Calculated properties

According to r²SCAN+rVV10, the (01-13) face of Mo2SeS3 (P3m1) (remark: may be polar) has a surface energy per unit area of 1.23 J/m^2.
At the r2SCAN meta-GGA level, the (121) face of La3In5O12 (Pm) shows a surface energy per unit area of 1.22 J/m^2.
According to r2SCAN meta-GGA, the (101) face of Cd2SnSiP4 (I-4) has a surface energy per unit area of 0.83 J/m^2.
At the r²SCAN+U level, the (010) face of RbCuO2 (Cmcm) shows a surface energy per unit area of 0.32 J/m^2.
According to r²SCAN+rVV10, the (11-21) face of MgZn4Te5 (P3m1) has a surface energy per unit area of 0.45 J/m^2.
At the r²SCAN+rVV10 level, the (13-2) face of Tl4GeS4 (Cc) shows a surface energy per unit area of 0.28 J/m^2.
At the r2SCAN meta-GGA level, the (118) face of YPd7As2 (I4/mmm) shows a surface energy per unit area of 1.17 J/m^2.
At the r2SCAN meta-GGA level, the (01-18) surface of BiSc3Te2 (R-3m) shows a surface energy per unit area of 0.67 J/m^2.
At the r2SCAN meta-GGA level, the (10-1) surface of Mg5Ru (C2/m) shows a surface energy per unit area of 0.85 J/m^2.
According to r2SCAN meta-GGA, the (001) face of Zn3Zr2O7 (Cmc2_1) has a surface energy per unit area of 1.33 J/m^2.
At the r2SCAN meta-GGA level, the (110) face of Sc3IrC4 (C2/m) shows a surface energy per unit area of 1.60 J/m^2.
According to DFT (PBEsol), the (111) face of VPd6Al (P4/mmm) has a surface energy per unit area of 2.05 J/m^2.
At the r²SCAN+U+rVV10 level, the (0001) face of MgMnCl4 (R-3m) shows a surface energy per unit area of 0.10 J/m^2.
At the r2SCAN meta-GGA level, the (110) face of Dy3MgIn (Cmcm) shows a surface energy per unit area of 1.13 J/m^2.
At the DFT (PBEsol) level, the (041) face of RuSn4 (Ccce) shows a surface energy per unit area of 0.82 J/m^2.
At the r²SCAN+U+rVV10 level, the (10-10) face of CrBr3 (P6_3/mcm) shows a surface energy per unit area of 0.12 J/m^2.
At the r2SCAN meta-GGA level, the (11-21) face of Ca2SiO4 (P-3m1) shows a surface energy per unit area of 1.13 J/m^2.
According to r2SCAN meta-GGA, the (111) face of Cu4TiTe4 (P-43m) (remark: may be polar) has a surface energy per unit area of 0.39 J/m^2.
At the r²SCAN+U level, the (121) face of LiNiAsO4 (Imma) shows a surface energy per unit area of 1.19 J/m^2.
According to r2SCAN meta-GGA, the (10-14) face of Ta3SiN2 (P6_3/mmc) has a surface energy per unit area of 1.42 J/m^2.
According to r²SCAN+rVV10, the (001) face of Rb2S3 (Cmc2_1) has a surface energy per unit area of 0.27 J/m^2.
According to r2SCAN meta-GGA, the (01-18) face of Fe6CoGe (R-3m) has a surface energy per unit area of 2.17 J/m^2.
At the r²SCAN+D4 level, the (0001) surface of Zr2AsTe2 (R-3m) shows a surface energy per unit area of 0.14 J/m^2.
According to r2SCAN meta-GGA, the (11-23) face of MnFe8 (R-3) has a surface energy per unit area of 2.36 J/m^2.
At the r2SCAN meta-GGA level, the (11-23) face of TlZn3GaO6 (R3m) (remark: may be polar) shows a surface energy per unit area of 1.19 J/m^2.
According to r²SCAN+rVV10, the (101) face of ZnInGaSe4 (I-4) has a surface energy per unit area of 0.59 J/m^2.
According to r²SCAN+rVV10, the (112) surface of CuN3 (I41/amd) (remark: perhaps lowered by a distortion) has a surface energy per unit area of 0.30 J/m^2.
At the r2SCAN meta-GGA level, the (010) face of BaGa2SiS6 (P1) shows a surface energy per unit area of 0.41 J/m^2.
According to r2SCAN meta-GGA, the (20-21) face of alpha2-Ti3Al has a surface energy per unit area of 2.12 J/m^2.
According to r2SCAN meta-GGA, the (01-13) face of Nb3W2Mo4 (P-3m1) has a surface energy per unit area of 2.95 J/m^2.
According to r2SCAN meta-GGA, the (110) face of B2 LiHg has a surface energy per unit area of 0.57 J/m^2.
At the r2SCAN meta-GGA level, the (103) face of BaMg5Al2 (Immm) shows a surface energy per unit area of 0.74 J/m^2.